First-principles data

[r2SCAN] Mo2RuNi [I4/mmm], (100) surface, 3.8 Å film: surface energy γ = 2.85 J/m^2
[PBEsol] Al₂Ga₆P₄SbAs₃ [Cm]: E_f = -0.33 eV atom⁻¹
[vdW-DF-C09] (110)-oriented ZnAuYLa surface [P4mm], 5.1 Å thick film (remark: doubtful: it includes the strain energy of another functional's geometry): surface energy γ = 1.40 J/m^2
[PET-OMat-S (machine-learned potential)] cubic ReK₂Br₆ (remark: not the ground state): Hill-averaged shear modulus GH = 4.62 GPa, Hill Young's modulus EH = 12.21 GPa, C11 = 15.85 GPa, C12 = 9.07 GPa, C44 = 5.69 GPa, ν_VRH = 0.320
[r2SCAN] FeMnGe [Pmmn]: calculated VBM–CBM gap = 0.00 eV
[PBEsol] (100)-oriented HfTlS₂Cl surface [P2₁/m], 16.0 Å thick film: VBM depth below vacuum = 5.66 eV
[LDA] ZrCuNaS₃ [Cmcm], manganese at the copper position, 1 out of 6 (remark: doubtful: the moment doesn't fit the electron count, so bands are partly filled on this k-mesh): net spin magnetisation per cell = 4.138 μ_B, maximum local spin moment = 3.933 μ_B
[r2SCAN] Ti₃Si₅C₈ [R3m]: ε(0) = 16.2
[r2SCAN] BiGa₂Au₉ [P6/mmm], silicon at the gallium position, 1 out of 6: substitution energy = 0.82 eV
[TM] Fe₂LiP₂ [Fmmm]: D(E) averaged from about 0.4 eV below to about 0.4 eV above EF = 0.628 states/eV per atom
[r2SCAN] ScLa₃Sr₃Se₈ [R3̄m], neutral selenium-site vacancy (6-fold site), pure-element reservoirs, 30-atom supercell: defect formation energy = 5.20 eV
[LDA] Bi₂Pd₄Sr, (001)-oriented slab, about 11 Å thick, orientation given in the ordered crystal's axes, with tin in place of the outermost bismuth: calculated VBM–CBM gap = 0.00 eV
[r2SCAN] (100)-oriented Pt₃Fe₂ surface [Fdd2], 9.2 Å thick film: magnetic moment = 1.55 μ_B/atom
[r2SCAN] Ir₇Y₄Ge₆ [Im3̄m], tin at the germanium position, 8.33% Sn doping: cell parameter a = 8.393 Å, doped-site bond distance d_avg, averaged over the 5 nearest neighbours = 2.705 Å, relative variation of the volume per atom = 1.198 %
[r2SCAN] (001)-oriented NbHf₂C₃ surface [I4/mmm], 20.4 Å thick film: work function = 3.52 eV
[r2SCAN] (101̄0)-oriented Au₂U surface [P6/mmm], 12.4 Å thick film (remark: not the ground state): magnetic moment = 1.07 μ_B/atom